DFT results

Compound & System & Theory & Remark & Result \\
\hline
a-InGaZnO$_4$ & Ga atom (bonded to 5 O; 3.88 Å from the defect) at an O vacancy (charge 0; the missing O was bonded to 1 In and 3 Zn; nearest metals In at 1.6 Å, Zn at 1.8 Å, Zn at 2.2 Å, Zn at 2.6 Å and In at 3.2 Å) & r²SCAN & such values missed their lab check; a learned potential made the glass; the sign means little, as η is near 1 & NQCC C_Q for Ga-71 15.7 MHz; EFG tensor asymmetry 0.96 \\
amorphous Ga-Zn oxide (Ga:Zn = 2:1) & Ga atom (bonded to 5 O; 3.58 Å from the defect) at interstitial H (charge -1; as H on metal; nearest metals Ga at 1.6 Å, Ga at 1.9 Å, Ga at 2.6 Å, Zn at 2.7 Å and Zn at 3.2 Å) & HSE06 on r2SCAN geometries & such values missed their lab check; a learned potential made the glass; usually not the lowest form at this charge & NQCC C_Q for Ga-71 16.2 MHz \\
a-InGaO (In:Ga = 1:1) & Ga atom (bonded to 4 O; 3.52 Å from the defect) at interstitial H (charge +1; as a hydroxyl; nearest metals In at 2.6 Å, Ga at 2.8 Å, In at 2.8 Å, Ga at 3.0 Å and Ga at 3.0 Å) & HSE06 on r2SCAN geometries & such values missed their lab check; a learned potential made the glass & NQCC C_Q for Ga-71 18.9 MHz \\
a-Ga$_2$O$_3$ & Ga atom (bonded to 4 O; 3.39 Å from the defect) at an O vacancy holding two H (charge 0; as two H on metals; the missing O was bonded to 3 Ga; nearest metals Ga at 1.6 Å, Ga at 1.8 Å, Ga at 2.7 Å, Ga at 2.8 Å and Ga at 3.4 Å) & LAK on r2SCAN geometries & such values missed their lab check; a learned potential made the glass & NQCC C_Q for Ga-71 35.0 MHz \\